Calculations on a metal with a share of the trapped electrons at interstitial H (charge -1; with two electrons trapped on metals) in amorphous InGaZnO4 of low density (5.24 g/cm³) with r²SCAN (remark: such values missed their lab check, which had only other elements; a learned potential made the glass; some sites may ionize in a larger cell; some sites aren't minima in HSE06; most sites include a lasting rearrangement of the glass; most sites are probably less stable than at charge +1) yield a size of the quadrupole coupling C_Q of ¹¹⁵In (mean over 35 sites where that is In) of 305 MHz, a size of the quadrupole coupling C_Q of ¹¹⁵In (lowest of 35 sites where that is In) of 111 MHz, a size of the quadrupole coupling C_Q of ¹¹⁵In (highest of 35 sites where that is In) of 479 MHz, a scatter (1σ) of the size of the quadrupole coupling C_Q of ¹¹⁵In (over 35 sites where that is In) of 89 MHz, a size of the quadrupole coupling C_Q of ¹¹⁵In (mean over the 20 sites where it's bonded to 3 O) of 323 MHz and a size of the quadrupole coupling C_Q of ¹¹⁵In (mean over the 13 sites where it's bonded to 4 O) of 278 MHz. Calculations on a metal with a share of the trapped electrons at an O vacancy (charge 0) in amorphous mixed oxide of indium, gallium and zinc in the atomic proportions 10:1:1 with r²SCAN (remark: such values missed their lab check, which had only other elements; a learned potential made the glass; most sites may ionize in a larger cell; some sites include a lasting rearrangement of the glass) yield a size of the quadrupole coupling C_Q of ¹¹⁵In (mean over the 9 sites where it's bonded to 5 O) of 159 MHz.